Calculated properties

At the DFT (r2SCAN) level, NiAs-type IrSn (P63/mmc, hexagonal) shows a formation energy of -0.27 eV/atom. According to WC, CaAu2 (P6/mmm) has a computed band gap of 0.00 eV. At the DFT-PBEsol level, CaLaCuAsP (Cm) shows a density of 4.787 g/cm³, a mean distance to the nearest neighbour of 2.684 Å, a lattice constant a of 7.305 Å, a lattice constant b of 12.65 Å, a lattice constant c of 7.848 Å and a β of the conventional cell of 90.03 °. According to DFT-PBEsol, Al3B2As5 (Imm2, orthorhombic) has a hole mass (harmonic mean over directions) of 0.209 m_e. At the rVV10 level, C14H8N2 (P21) (remark: doubtful: this method may have relaxed the cell to another structure than the given one) shows a lowest optical phonon at the zone centre (negative if imaginary) of 17.28 cm⁻¹. According to N12, Sc2Zr3Co2 (C2/m, monoclinic) (at 4.5 GPa) has a computed band gap of 0.00 eV. According to DFT (r2SCAN), Al2STe2 (Imm2, orthorhombic) has a density of 3.827 g/cm³, a mean distance to the nearest neighbour of 2.378 Å, a lattice constant a of 4.145 Å, a lattice constant b of 12.06 Å, a lattice constant c of 5.923 Å and a mean distance from the Al site to its first shell of neighbours of 2.197 Å. At the hybrid DFT (HSE06) level, Al2B4As3PSb2 (Cm, monoclinic) (uniaxially strained by -1.5% along [010]) shows a mean electron effective mass of 0.31 m_e. At the DFT (r2SCAN) level, PtNi3Si2 (P-6m2, hexagonal) shows a lattice constant a of 3.998 Å, a lattice constant c of 5.151 Å, a density of 9.950 g/cm³, a mean distance to the nearest neighbour of 2.351 Å, a shortest distance from Pt to its first shell of neighbours of 2.308 Å and a longest distance from Pt to its first shell of neighbours of 2.678 Å. At the PET-OMat-S (machine-learned potential) level, Fe2Mn (C2/m, monoclinic) (uniaxially strained by +1.5% along [010]) shows a volume of 11.2 Å³/atom. According to DFT-PBEsol, TlCuGa2Te4 (I-42m, tetragonal) has a density of states within about 0.2 eV of the Fermi level of 0.546 states/eV per atom. At the rVV10 level, C14H14N4O6 (P-1, triclinic) (at 3 GPa) (remark: doubtful) shows a mean electron effective mass of 3.12 m_e. According to DFT (r2SCAN), NbCrB2 (Amm2, orthorhombic) has a density of 6.994 g/cm³, a mean distance to the nearest neighbour of 2.040 Å, a lattice constant a of 3.032 Å, a lattice constant b of 3.128 Å, a lattice constant c of 8.338 Å and a mean distance from the Cr site to its 7 nearest neighbours of 2.304 Å. According to WC, NbCoSi (F-43m, cubic) has a hole mass (harmonic mean over directions) of 0.539 m_e. According to DFT-PBEsol, CaZnSeTe (R3m, rhombohedral) (remark: without LO-TO splitting) has a highest zone-center phonon frequency of 248 cm-1. According to PET-OMAD-S (machine-learned potential), BaRu2SbP (I4mm, tetragonal) (at the lattice parameters of BaRu2AsP) has a shear modulus (Hill average) of 44.55 GPa, a Young's modulus (Hill average) of 116.8 GPa, an elastic constant C11 of 185.6 GPa, an elastic constant C12 of 96.38 GPa, an elastic constant C13 of 90.04 GPa and an elastic constant C33 of 93.34 GPa.